With DFT-HSE06, we obtain for NiAs-type PtBi [P63/mmc] (remark: not checked against measurements) an AFS (sum of spin-up and spin-down) of 31.0 Å⁻², an average Fermi velocity of 11.8 ×10⁵ m/s and a density of states at the Fermi level of 0.393 states/(eV atom).

With DFT-PBEsol, we obtain for Al5 Mo1 [R-3c] (remark: not checked against measurements) an AFS (sum of spin-up and spin-down) of 14.3 Å⁻², an average Fermi velocity of 6.63 ×10⁵ m/s and a density of states at the Fermi level of 0.247 states/(eV atom).

With RPBE, we obtain for Lu1 Pt2 Si2 [I4/mmm] (remark: not checked against measurements; the lattice has imaginary phonons at 295 K in one or more functionals) an AFS (sum of spin-up and spin-down) of 26.9 Å⁻², an average Fermi velocity of 5.89 ×10⁵ m/s and a density of states at the Fermi level of 0.577 states/(eV atom).

Calculations on Ca1 Ni2 Si2 [I4/mmm] with TASK (remark: not checked against measurements) yield an AFS (sum of spin-up and spin-down) of 32.2 Å⁻², an average Fermi velocity of 6.23 ×10⁵ m/s and a density of states at the Fermi level of 0.506 states/(eV atom).

With LAK, we obtain for Ca1 Cu5 [P6/mmm] (remark: not checked against measurements) an AFS (sum of spin-up and spin-down) of 31.9 Å⁻², an average Fermi velocity of 8.44 ×10⁵ m/s and a density of states at the Fermi level of 0.371 states/(eV atom).

With DFT-r2SCAN, we obtain for In1 Lu1 Pd1 [P-62m] (remark: not checked against measurements) an AFS (sum of spin-up and spin-down) of 20.2 Å⁻², an average Fermi velocity of 5.29 ×10⁵ m/s and a density of states at the Fermi level of 0.676 states/(eV atom).

With DFT-PBEsol, we obtain for L10 PtZn (remark: not checked against measurements) an AFS (sum of spin-up and spin-down) of 29.2 Å⁻², an average Fermi velocity of 12.0 ×10⁵ m/s and a density of states at the Fermi level of 0.219 states/(eV atom).

With DFT-r2SCAN, we obtain for AlB2-type MgB2 (remark: not checked against measurements) an AFS (sum of spin-up and spin-down) of 33.0 Å⁻², an average Fermi velocity of 9.59 ×10⁵ m/s and a density of states at the Fermi level of 0.218 states/(eV atom).

Calculations on Pd2 Si2 Y1 [I4/mmm] with r²SCAN+SOC (remark: not checked against measurements) yield an AFS (sum of spin-up and spin-down) of 27.0 Å⁻², an average Fermi velocity of 7.04 ×10⁵ m/s and a density of states at the Fermi level of 0.420 states/(eV atom).

With DFT-PBEsol, we obtain for Heusler Ru2NbAl (remark: not checked against measurements; it has a gap in HSE06, so may be no metal) an AFS (sum of spin-up and spin-down) of 3.52 Å⁻², an average Fermi velocity of 4.30 ×10⁵ m/s and a density of states at the Fermi level of 0.0744 states/(eV atom).

Calculations on D019 Al3Y [P63/mmc] with DFT-r2SCAN (remark: not checked against measurements) yield an AFS (sum of spin-up and spin-down) of 17.0 Å⁻², an average Fermi velocity of 7.13 ×10⁵ m/s and a density of states at the Fermi level of 0.318 states/(eV atom).

With LAK, we obtain for C1 Ru3 Sc1 [Pm-3m] (remark: not checked against measurements) an AFS (sum of spin-up and spin-down) of 21.6 Å⁻², an average Fermi velocity of 5.34 ×10⁵ m/s and a density of states at the Fermi level of 0.369 states/(eV atom).

With LAK, we obtain for rock-salt NbC [Fm-3m] (remark: not checked against measurements) an AFS (sum of spin-up and spin-down) of 42.7 Å⁻², an average Fermi velocity of 8.73 ×10⁵ m/s and a density of states at the Fermi level of 0.345 states/(eV atom).

With r²SCAN+SOC, we obtain for Heusler LiAg2In (remark: not checked against measurements) an AFS (sum of spin-up and spin-down) of 32.0 Å⁻², an average Fermi velocity of 13.4 ×10⁵ m/s and a density of states at the Fermi level of 0.268 states/(eV atom).

Calculations on B19 MoIr with r²SCAN+SOC (remark: not checked against measurements) yield an AFS (sum of spin-up and spin-down) of 41.6 Å⁻², an average Fermi velocity of 6.28 ×10⁵ m/s and a density of states at the Fermi level of 0.656 states/(eV atom).

Calculations on cubic TaN with r²SCAN+SOC (remark: not checked against measurements; the lattice has imaginary phonons at 295 K in one or more functionals) yield an AFS (sum of spin-up and spin-down) of 62.2 Å⁻², an average Fermi velocity of 10.9 ×10⁵ m/s and a density of states at the Fermi level of 0.385 states/(eV atom).

Calculations on alpha-ThSi2-type LaSi2 with TASK (remark: not checked against measurements) yield an AFS (sum of spin-up and spin-down) of 20.2 Å⁻², an average Fermi velocity of 8.27 ×10⁵ m/s and a density of states at the Fermi level of 0.370 states/(eV atom).

With DFT-HSE06, we obtain for hcp Zn [P63/mmc] (remark: not checked against measurements) an AFS (sum of spin-up and spin-down) of 32.4 Å⁻², an average Fermi velocity of 17.7 ×10⁵ m/s and a density of states at the Fermi level of 0.175 states/(eV atom).

With TASK, we obtain for Au5 Sr1 [P6/mmm] (remark: not checked against measurements) an AFS (sum of spin-up and spin-down) of 25.1 Å⁻², an average Fermi velocity of 11.4 ×10⁵ m/s and a density of states at the Fermi level of 0.307 states/(eV atom).

Calculations on hexagonal VB2 with RPBE (remark: not checked against measurements) yield an AFS (sum of spin-up and spin-down) of 41.9 Å⁻², an average Fermi velocity of 5.21 ×10⁵ m/s and a density of states at the Fermi level of 0.443 states/(eV atom).

With LAK, we obtain for alpha′-Ag3In [Pm-3m] (remark: not checked against measurements) an AFS (sum of spin-up and spin-down) of 33.5 Å⁻², an average Fermi velocity of 13.9 ×10⁵ m/s and a density of states at the Fermi level of 0.287 states/(eV atom).

With DFT-HSE06, we obtain for Ge1 Sc1 [Cmcm] (remark: not checked against measurements) an AFS (sum of spin-up and spin-down) of 19.2 Å⁻², an average Fermi velocity of 6.24 ×10⁵ m/s and a density of states at the Fermi level of 0.377 states/(eV atom).

With LAK, we obtain for L21 Pd2HfAl (remark: not checked against measurements; the lattice has imaginary phonons at 295 K in one or more functionals) an AFS (sum of spin-up and spin-down) of 25.8 Å⁻², an average Fermi velocity of 5.21 ×10⁵ m/s and a density of states at the Fermi level of 0.533 states/(eV atom).

Calculations on Pt2CuIn [P4/mmm] with RPBE (remark: not checked against measurements) yield an AFS (sum of spin-up and spin-down) of 19.0 Å⁻², an average Fermi velocity of 7.58 ×10⁵ m/s and a density of states at the Fermi level of 0.285 states/(eV atom).